Calculated properties

Calculations on CsPbI2Cl in Pmn21, orthorhombic with TM (remark: doubtful: it includes the strain energy of another functional's geometry) yield a CsPbI3–CsPbCl3 mixing energy (Pnma endmembers as reference) of 12.48 meV/atom.
Calculations on Cs4Pb4I7Cl5 in Pm, monoclinic with LDA (remark: doubtful: it includes the strain energy of another functional's geometry) yield a CsPbI3–CsPbCl3 mixing energy (Pnma endmembers as reference) of 36.23 meV/atom.